Calculated properties

Compound & Space group & Method & Result \\
\hline
Na2TaNbO6 & R3 & SevenNet-0 (machine-learned potential) & C44 40.38 GPa; highest phonon frequency at q = 0 for the cell used in the calculation 899.3 cm-1; ν (Hill average) 0.300; longitudinal sound speed in the polycrystalline material 5.676 km s⁻¹; transverse acoustic velocity v$_T$ in polycrystalline form 3.035 km s⁻¹; θ$_D$ from elastic constants 436.2 K \\
trigonal Sn$_3$CuAu$_2$ & P$\bar{3}$m1, No. 164 & PET-MAD-S 1.6 (machine-learned potential) & C44 23.56 GPa \\